Calculated properties

GLLB-SC run on ScIn2YN4 (P3m1, trigonal) finished: calculated bandgap = 1.85 eV
GGA-PBEsol run on Ga4Se3S, sheet (remark: doubtful) finished: EA = 3.91 eV
GGA-PBEsol run on InAlO3 (P63/mmc, hexagonal), +2% biaxial strain in (0001), no Poisson relaxation finished: electron band mass = 0.25 m0
PW91 run on FeCo3 (P4/mmm, tetragonal), ε_biax = -1% in the (100) plane finished: calculated bandgap = 0.00 eV